[DFT-r2SCAN] Zr3Rh2PdIn2Al [Amm2]: minimum Pd–Al interatomic distance = 2.51 Å, minimum Rh–Al interatomic distance = 2.67 Å, minimum Pd–In interatomic distance = 2.72 Å, minimum Zr–Rh interatomic distance = 2.72 Å
[DFT-r2SCAN] Ga3CuBa4 [Pmm2]: minimum Cu–Ga interatomic distance = 2.41 Å, Ga–Ga nearest-neighbor distance = 2.54 Å, minimum Ba–Cu interatomic distance = 3.32 Å, minimum Ba–Ga interatomic distance = 3.32 Å
[DFT-r2SCAN] Ru3MoY2 [R-3m]: minimum Mo–Ru interatomic distance = 2.58 Å, minimum Y–Ru interatomic distance = 2.95 Å
[DFT-r2SCAN] Ac2LaCs3O6 [C2/m]: minimum La–O interatomic distance = 2.49 Å, minimum Ac–O interatomic distance = 2.55 Å, minimum Cs–O interatomic distance = 3.15 Å
[DFT-r2SCAN] EuHfS3O12 [R3c]: minimum S–O interatomic distance = 1.44 Å, minimum Hf–O interatomic distance = 2.06 Å, minimum Eu–O interatomic distance = 2.44 Å
[r²SCAN+rVV10] C8H16Br2CuN8O2 [P2_1/c]: minimum C–H interatomic distance = 1.08 Å, N–N nearest-neighbor distance = 1.28 Å, minimum C–N interatomic distance = 1.32 Å, minimum C–O interatomic distance = 1.41 Å, minimum Cu–N interatomic distance = 1.97 Å, minimum Cu–Br interatomic distance = 2.46 Å
[r²SCAN+rVV10] C16H15N3O4 [P-1]: minimum H–N interatomic distance = 1.02 Å, minimum C–H interatomic distance = 1.08 Å, minimum C–O interatomic distance = 1.23 Å, minimum O–N interatomic distance = 1.23 Å, C–C nearest-neighbor distance = 1.38 Å
[DFT-r2SCAN] Cu3NiTi8 [P4/mmm]: minimum Ti–Ni interatomic distance = 2.60 Å, minimum Ti–Cu interatomic distance = 2.69 Å
[DFT-r2SCAN] Sn2CuCoHf2 [P3m1]: minimum Co–Sn interatomic distance = 2.59 Å, minimum Cu–Sn interatomic distance = 2.60 Å, minimum Hf–Co interatomic distance = 2.66 Å, minimum Hf–Cu interatomic distance = 2.72 Å
[DFT-r2SCAN] SnZn2Sr2Si [P-6m2]: minimum Zn–Si interatomic distance = 2.57 Å, minimum Zn–Sn interatomic distance = 2.57 Å, minimum Sr–Zn interatomic distance = 3.38 Å
[DFT-r2SCAN] InAu2Ca [P6_3/mmc]: minimum Au–In interatomic distance = 2.85 Å, minimum Ca–Au interatomic distance = 3.10 Å
[r²SCAN+rVV10] Cu2AgCs2Br6 [C2/m]: minimum Cu–Br interatomic distance = 2.32 Å, minimum Ag–Br interatomic distance = 2.69 Å, minimum Cs–Br interatomic distance = 3.71 Å
[DFT-r2SCAN] TiCr2MnSe6 [R3]: minimum Ti–Se interatomic distance = 2.53 Å, minimum Cr–Se interatomic distance = 2.54 Å, minimum Mn–Se interatomic distance = 2.58 Å
[DFT-r2SCAN] Ag2IrY8 [C2/m]: minimum Y–Ag interatomic distance = 2.87 Å, minimum Y–Ir interatomic distance = 2.89 Å
[DFT-r2SCAN] La2MgAg [P4/mmm]: minimum La–Ag interatomic distance = 3.31 Å, minimum La–Mg interatomic distance = 3.43 Å
[DFT-r2SCAN] AlGaAg2Ba [Imm2]: minimum Ag–Ga interatomic distance = 2.63 Å, minimum Ga–Al interatomic distance = 2.66 Å, minimum Ba–Ag interatomic distance = 3.48 Å